Computed values

## 4H-SiC, Ga_Si–S_C complex, 4H polytype, charge 0, spin 1/2, on the hexagonal site of C and the hexagonal site of Si, about C1 symmetry, nucleus: S with 3 Si at 2.16 to 2.19 Å and 1 Ga at 2.28 Å, part of the defect, 2.19 Å from the atom with the most spin
PBEsol on HSE06 geometries results
remark: may not be the lowest state of this charge; the cell is far too small for this state; sensitive to the k-mesh
quadrupole coupling constant (QCC) eQV_zz/h for sulfur-33: 5.55 MHz
net spin within the atom's Voronoi cell: 0.024 electrons

## m-HfO2, N_O–S_O complex, charge 0, spin 1/2, on the O site with 4 Hf at a mean 2.20 Å and the O site with 3 Hf at a mean 2.08 Å, about C1 symmetry, nucleus: S with 5 Hf at 2.43 to 3.07 Å, 1 N at 2.49 Å and 3 O at 2.62 to 2.72 Å, part of the defect, 2.49 Å from the atom with the most spin
PBEsol on HSE06 geometries results
remark: this charge is never the stable one
quadrupole coupling constant (QCC) eQV_zz/h for sulfur-33: -18.6 MHz
net spin within the atom's Voronoi cell: 0.374 electrons